DFT results

CuO, sheet, on the lattice of SnO by DFT-PBEsol (remark: doubtful) => thickness excluding van der Waals radii 0.626 Å
MnSrSbF in P4/nmm, biaxially strained by -0.75% in the (001) plane by DFT-PBEsol => highest spin moment of any atom 3.491 μB, strain energy 0.621 meV per atom, average in-plane stress (σxx + σyy)/2 (tensile > 0) -0.567 GPa
lithium indium ditelluride (LiInTe2) in R3m by optB88-vdW => computed bandgap energy 0.00 eV; vs experimental value: LiInTe2 (chalcopyrite, I-42d): band gap = 1.46 eV
rock-salt ZrN in Fm-3m, -1.6% uniaxial strain along [110] by SevenNet-l3i5 (machine-learned potential) (remark: without LO-TO splitting) => highest-frequency Γ mode without LO–TO splitting 468 cm⁻¹
GaInS2, 2D form by rSCAN (remark: doubtful) => electron affinity 3.99 eV
Zr2LaNaO6 in Pmma, biaxially strained by +1.2% in the (010) plane by CHGNet 0.3.0 (machine-learned potential) => strain energy 3.065 meV per atom, average in-plane stress (σxx + σyy)/2 (tensile > 0) 2.954 GPa
Ti4SSe7, sheet, on the lattice of Sn4SSe7 by DFT-r2SCAN => electron affinity 5.42 eV
nickelous oxide (NiO) in P42/mmc, under uniaxial strain of +1% in the [100] direction by DFT-PBEsol => wavenumber of the lowest-lying optical phonon at the Brillouin zone centre (negative if imaginary) 214.7 cm⁻¹
Sr2CoWS6 in Fm-3m, at 8 GPa by DFT-PBE => magnetic moment per atom 0.10 Bohr magnetons per atom
In3AlGa2Se6, sheet, +4.8% biaxial strain in its plane by HSE06@PBE (remark: doubtful) => electron affinity 4.63 eV
VCrB7C in Pm by AM05 => cell volume per atom 7.2 A^3/atom
Sn3TiS8 in R-3m, under uniaxial strain of +3% in the [11-20] direction by DFT (LDA) => computed direct gap Eg,dir 0.317 eV
spinel copper cobalt sulfide, pressurized to 2.5 GPa by DFT-PBEsol => electronic density of states near the Fermi level (within about 0.4 eV) 0.447 states/eV per atom
CoCdF4 in Cmmm, magnetic moments reversed on every other (001) plane by DFT-PBEsol => crystal density 5.154 g/cm³, mean nearest-neighbour distance 2.051 Å
Al3Ga3N5P in Cm by MACE-MPA-0 (machine-learned potential) => wavenumber of the lowest-lying optical phonon at the Brillouin zone centre (negative if imaginary) 127.8 cm⁻¹
10H-ZnS in P63mc by HSE06@PBE => computed bandgap energy 3.34 eV; vs experimental value: ZnS (phase not stated): band gap = 3.54 eV (298 K)
HfZrGe2S8 in P2 by DFT-PBEsol (remark: doubtful: it relaxed to a cell whose proportions differ from the given one's by over 8%) => hole effective mass (harmonic mean over directions) 0.758 m_e
TiSnSe4 in P2/m, -1% biaxial strain in the (100) plane by r²SCAN+D3(BJ) => cell volume per atom 24.1 A^3/atom
In4SbP3 in P-43m, fixed In4SbAs3 cell by DFT (LDA) => aggregate compressional wave velocity VP 4.079 km/s, speed of sound (shear waves, polycrystal) 2.400 km/s, ΘD (elastic) 258.1 K
In4Al2B2Sb3As5 in Amm2 by DFT-PBEsol => cell volume per atom 25.4 A^3/atom
HfZrO4 in R-3m by DFT-PBE => computed bandgap energy 3.52 eV
AlIn2N2As in Pm, biaxially strained by -1.6% in the (010) plane by MACE-MPA-0 (machine-learned potential) => cell volume per atom 17.1 A^3/atom
tricesium bismuthide (Cs3Bi) in Fm-3m by DFT-PBEsol => computed direct gap Eg,dir 0.823 eV
SnSeS in P1 by DFT (LDA) => hole effective mass (harmonic mean over directions) 0.547 m_e